rhombohedral Cu2Bi4Te (R-3m) by r2SCAN+rVV10 → bulk modulus B 44 GPa
monoclinic In4SnSe2S6 (Cm) by r2SCAN+rVV10 → bulk modulus B 52 GPa
TlDy15O23(O2) (P1) by r²SCAN → bulk modulus B 151 GPa
orthorhombic La2Hf3 (Cmcm) by r²SCAN → bulk modulus B 40 GPa
tetragonal Sr2RuMoO8 (I-4) by r²SCAN → bulk modulus B 73 GPa
Y3V4O12 (P21) by r²SCAN → bulk modulus B 182 GPa
hexagonal Ca3AuAl3Ge2 (P-62m) by r2SCAN+rVV10 → bulk modulus B 72 GPa
cubic Ti3PtN (Pm-3m) by r²SCAN → bulk modulus B 217 GPa